- LiRuIn2 in Fm-3m, +4.5% biaxial strain in the (110) plane, other dimensions held: PBE lowest optical-branch frequency at the BZ center (negative for an imaginary mode) 85.87 1/cm
- BaAgBi in P63/mmc, at 1 GPa: B3LYP calculated VBM–CBM gap 0.00 eV
- CoAgCu in P3m1, -3% biaxial strain in the (0001) plane: PBE total magnetic moment per atom 0.00 μB per atom
- BAlN2 in Cm: GW (G0W0 from PBE) calculated VBM–CBM gap 5.70 eV